{"formula": "tetragonal Al4Ni5CoTa2", "sg": "I4/mmm", "xc": "r²SCAN", "enthalpy of formation [eV per atom]": -0.48}